Simulation summary

diamond (carbon), substitutional Ag, charge +1, spin 1, about C3v symmetry, nucleus: C with 4 C at 1.52 to 1.55 Å, 2.27 Å from the atom with the most spin, mean of 6 alike
functional: DD-PBE0 on HSE06 geometries
isotropic ¹³C hyperfine coupling a: 16.2 MHz
axial ¹³C hyperfine coupling b (A∥ = a + 2b): 2.37 MHz
net spin on the atom (in its Voronoi cell): 0.036 electrons

4H-SiC (space group P63mc), Mg on Si's site next to Mg on Si's site, 4H polytype, charge +1, spin 5/2, on the hexagonal site of Si and the quasi-cubic site of Si, about Cs symmetry, nucleus: C with 3 Si at 1.86 Å and 1 Mg at 2.13 Å, 3.48 Å from the atom with the most spin, mean of 2 alike
functional: r²SCAN on HSE06 geometries
remark: in a test radical the isotropic part was over 25% off the all-electron value
isotropic ¹³C hyperfine coupling a: 14.0 MHz
axial ¹³C hyperfine coupling b (A∥ = a + 2b): 8.96 MHz

ferroelectric orthorhombic hafnium dioxide, complex of C at the O position and C at the O position, charge +1, spin 1/2, on the O site with 4 Hf at a mean 2.18 Å and the O site with 4 Hf at a mean 2.18 Å, about C1 symmetry, nucleus: C with 1 C at 1.31 Å and 4 Hf at 2.23 to 2.58 Å, part of the defect and with the most spin
functional: DD-PBE0 on HSE06 geometries
remark: the electron may be partly the host's own
isotropic ¹³C hyperfine coupling a: 5.19 MHz
axial ¹³C hyperfine coupling b (A∥ = a + 2b): 27.8 MHz
net spin on the atom (in its Voronoi cell): 0.303 electrons

baddeleyite (zirconium oxide), complex of C at the O position and Y at the Zr position, charge 0, spin 1/2, on the O site with 3 Zr at a mean 2.09 Å, about C1 symmetry, nucleus: C with 1 O at 1.44 Å, 2 Zr at 2.15 to 2.25 Å and 1 Y at 2.87 Å, part of the defect and with the most spin
functional: HSE06
isotropic ¹³C hyperfine coupling a: 74.4 MHz
axial ¹³C hyperfine coupling b (A∥ = a + 2b): 62.1 MHz
net spin on the atom (in its Voronoi cell): 0.704 electrons
net s spin on the atom (in its PAW sphere): 0.022 electrons
net p spin on the atom (in its PAW sphere): 0.336 electrons

diamond-cubic Ge (space group Fd-3m), Bi on Ge's site next to C on Ge's site, at the measured lattice, charge 0, spin 1/2, about C3v symmetry, nucleus: C with 3 Ge at 2.03 to 2.04 Å and 1 Bi at 2.56 Å, part of the defect and with the most spin
functional: HSE06
isotropic ¹³C hyperfine coupling a: 183 MHz
axial ¹³C hyperfine coupling b (A∥ = a + 2b): 31.7 MHz
net spin on the atom (in its Voronoi cell): 0.366 electrons
net s spin on the atom (in its PAW sphere): 0.030 electrons
net p spin on the atom (in its PAW sphere): 0.189 electrons

α-aluminium oxide, complex of C at the O position and Zn at the Al position, charge -1, spin 1, about C1 symmetry, nucleus: C with 3 Al at 1.91 to 2.07 Å and 1 Zn at 2.14 Å, part of the defect and with the most spin
functional: r²SCAN on HSE06 geometries
remark: in a test radical the isotropic part was over 25% off the all-electron value
isotropic ¹³C hyperfine coupling a: 75.6 MHz
axial ¹³C hyperfine coupling b (A∥ = a + 2b): -34.3 MHz

AlN (aluminium nitride), complex of C at the N position and Ca at the Al position, charge +1, spin 1/2, about Cs symmetry, nucleus: C with 3 Al at 1.97 to 1.98 Å and 1 Ca at 2.31 Å, part of the defect, 3.75 Å from the atom with the most spin
functional: PBEsol on HSE06 geometries
remark: this charge is never the stable one
isotropic ¹³C hyperfine coupling a: -1.79 MHz
axial ¹³C hyperfine coupling b (A∥ = a + 2b): -5.26 MHz
net spin on the atom (in its Voronoi cell): -0.001 electrons